Within EAM (force field), Fe5Pt4Ni in P4/mmm (uniaxial strain ∥ [001]: -0.75%) is found to have an energy relative to the unstrained cell of 0.084 meV/atom and a uniaxial stress, positive in tension of -0.261 GPa.